Calculated properties

* Pt2NiGa (space group P4/mmm): r2SCAN volume per atom 13.8 Å³ per atom
* Pt3Au5 (space group P2/m): r2SCAN volume per atom 16.8 Å³ per atom
* LaYCu2O2S2 (space group P4mm): r2SCAN volume per atom 16.0 Å³ per atom
* MnAg3Au6 (space group P-1): r2SCAN volume per atom 17.3 Å³ per atom